Calculations on Ti4In9Hg [Pm] (far pair) with r²SCAN (remark: doubtful: the reference from which the result counts may be unsound) yield a pairwise interaction energy ΔE_int (positive = repulsive) of 0.012 eV.

With r²SCAN, we obtain for Pt12HfIn7 [P3m1, #156] (far configuration) (remark: doubtful: the reference from which the result counts may be unsound) a pairwise interaction energy ΔE_int (positive = repulsive) of -0.409 eV.

Calculations on Ga7AlSiAs7 [P1] (close pair) with LDA (remark: doubtful: it includes the strain energy of another functional's geometry) yield a pairwise interaction energy ΔE_int (positive = repulsive) of 0.014 eV.

With MACE-MPA-0+D3(BJ) (machine-learned potential), we obtain for Ca2In4O7N [Cm] (close pair) a pairwise interaction energy ΔE_int (positive = repulsive) of -0.220 eV.

Calculations on Mn3Al8CdSi [P1, #1] (closely spaced impurity pair) with GGA-PBEsol (remark: doubtful: the cells may be in different spin or electronic states, so their differences needn't come from the stated change) yield a pairwise interaction energy ΔE_int (positive = repulsive) of 0.197 eV.

With GGA-PBEsol, we obtain for Pb6Sn2Se2AsTe5 [R3m, #160] (middle dopant pair) (remark: doubtful: the cell, or its vacuum, may be too small for this result) a pairwise interaction energy ΔE_int (positive = repulsive) of 0.208 eV.

With HSE06, we obtain for ZnCo5Al3Si6 [C2/m, #12] (middle dopant pair) (remark: doubtful: it includes the strain energy of another functional's geometry) a pairwise interaction energy ΔE_int (positive = repulsive) of 0.666 eV.

Calculations on Mg7PdC4 [Immm, #71] (closely spaced impurity pair) with GGA-PBEsol yield a pairwise interaction energy ΔE_int (positive = repulsive) of -0.387 eV.